Simulation summary

formula & symmetry & case & method & remark & ²⁷Al isotropic hyperfine coupling constant [MHz] & ²⁷Al anisotropic hyperfine constant b (A∥ = a + 2b) [MHz] \\
\hline
theta-Al2O3 & C2/m & Hf on Al's site next to interstitial H, charge +1, spin 1/2, on the Al site with 6 O at a mean 1.93 Å, about Cs symmetry, nucleus: Al with 6 O at 1.82 to 2.02 Å, 4.09 Å from the atom with the most spin, mean of 2 alike & r2SCAN on HSE06 geometries & this charge is never the stable one; the isotropic part lacks core polarization & 45.2 & 1.90 \\
AlN & - & Pt at the Al position (Pt_Al), charge +1, spin 1, about C3v symmetry, nucleus: Al with 4 N at 1.88 to 1.94 Å, 3.22 Å from the atom with the most spin, mean of 3 alike & PBEsol on HSE06 geometries & the isotropic part lacks core polarization & 4.75 & 0.63 \\